Simulation summary

DFT-PBEsol gives Mo diffusion along the symmetric tilt grain boundary of hcp Ru with boundary plane (11-23) and tilt axis [1-100] (remark: the same calculation in r2SCAN missed its lab check) an activation energy for migration of the Mo–vacancy pair on Ru sites along [1-100] of 1.38 eV, an activation energy for migration of the Mo–vacancy pair on Ru sites along [11-2-2] of 1.38 eV and a diffusion barrier of the Mo interstitial or interstitialcy along [1-100] of 1.06 eV.